Crystal & Symmetry & System & Method & Remark & Result \\
\hline
BiSb3STe5 & Cm & neutral Te vacancy (site 2 of 5), 30-atom cell & PBE+D3(BJ) & - & calculated gap between filled and empty levels 0.150 eV \\
orthorhombic CoFe(001) & Imma & t_film = 11.9 Å & r2SCAN & - & magnetic moment 2.3 μB per atom \\
WC-type niobium mononitride(112̄0) & - & t_film = 5.9 Å & r2SCAN & doubtful: it includes the strain energy of another functional's geometry & surface energy 3.1 J/m² \\
rhombohedral ZrTiN₂(112̄0) & R3̄m & t_film = 6.2 Å & r2SCAN & - & work function 2.8 eV \\
monoclinic Ag₃In₄Sb & Pm & - & MACE-MPA-0 (machine-learned potential) & - & bulk modulus 40 GPa \\
monoclinic Sn₃S₂Se₄ & Cm & sheet, number of layers: 1 & PBE+D3(BJ) & - & formation energy -0.3 eV per atom \\
trigonal ZrSSe & P3̄m1 & - & HSE06 & - & calculated smallest direct gap 1.922 eV \\
Sc2InAlO6 & R3 & neutral In-on-Sc antisite (site 1 of 2), 40-atom cell, from the pure elements & PBEsol & - & formation energy 5.0 eV \\
hexagonal MoPI & P6₃mc & - & rev-vdW-DF2 & - & density of states within about 0.4 eV of the Fermi level 0.363 states/eV per atom \\
tetragonal BiClF₂ & P4/mmm & - & HSE06@PBE & - & calculated band gap 2.4 eV \\
cubic K₄MgNi₃F₁₂ & Im3̄m & - & r²SCAN0 & not the ground state; doubtful: it includes the strain energy of another functional's geometry & energy of mixing from KNiF3 and KMgF3 in the Pm-3m structure -1.740 meV/atom \\
monoclinic Sb₂STe₂ & P2₁/m & - & PET-MAD-S 1.6 (machine-learned potential) & - & bulk modulus 20 GPa \\
Sb4S3SeTe2 & Pm & - & LDA & doubtful: it includes the strain energy of another functional's geometry & formation energy -0.2 eV per atom \\
tetragonal GeSiO₄(100) & P4̄2₁m & t_film = 8.7 Å & PBEsol & - & ionization energy 8.4 eV \\
tetragonal RhPb₂(101) & I4/mcm & t_film = 4.5 Å & PBEsol & doubtful: it includes the strain energy of another functional's geometry & surface energy 0.8 J/m² \\
rhombohedral AlGaMgO₄(112̄0) & R3m & t_film = 7.9 Å & vdW-DF & - & ionization energy 5.8 eV \\